Calculated properties

According to r²SCAN+rVV10, Ba2ZrS4 (001) [I4/mmm] covered by Ti5Si4 (001) [P41212] has a closest atomic contact across the interface of 2.30 Å and an interface dipole barrier of 0.673 eV.
According to r²SCAN with HSE06 band edges, a Be gate electrode on amorphous SiO2 (remark: a learned potential made the glass; doubtful) has a p-type Schottky barrier of 5.46 eV.